Simulation summary

Mg13Ag2 [P-1], Au substituting for Ag, 1 in 6 | r2SCAN meta-GGA | cell length a: 5.863 angstrom | length of lattice vector b: 7.531 angstrom | lattice constant c: 8.028 angstrom | average of the 9 shortest interatomic distances from the doping site: 2.882 angstrom | atomic volume change ΔΩ/Ω0: -0.203 %
Ta5Nb3C8 [P4/mmm, tetragonal] | r2SCAN meta-GGA | N(E) within ~0.4 eV of EF: 0.321 states/eV per atom
TaTi2C2Si [P-3m1, trigonal], neutral titanium on the silicon site, 48 atoms per supercell, pure elements as reference | PET-OMat-S (machine-learned potential) | formation energy: 1.22 eV
Pd9Ni2Te [P4/mmm, tetragonal], substitutional platinum on the palladium site (site 2 of 4), on 1 of 18 sublattice sites | PET-OMat-S (machine-learned potential) | substitution energy E_sub: -0.20 eV
MgZrCu4 [F-43m, cubic], neutral vacant magnesium site, periodic cell with 24 atoms | HSE06 hybrid DFT | N(E) within ~0.4 eV of EF: 0.412 states/eV per atom
MgAg3Zn3(10-10) surface [P63/m, hexagonal], 13.0 Å thick layer | HSE12 | calculated band gap Eg: 0.00 eV
anti-Ruddlesden-Popper Na4OI2(100) surface, 11.6 Å thick layer | HISS (remark: doubtful: it includes the strain energy of another functional's geometry) | surface energy per unit area: 0.28 J/m²
Sc3Zr [P-6m2] | vdW-DF-cx | N(E) within ~0.4 eV of EF: 1.629 states/eV per atom